DFT results

- Fe$_{2}$CoMn$_{3}$ (space group No. 10), at 4 GPa: PBEsol mean atomic volume 10.0 Å3/atom
- Na2MgCl2Br2 (space group Cmmm): vdW-DF2 mean atomic volume 26.5 Å3/atom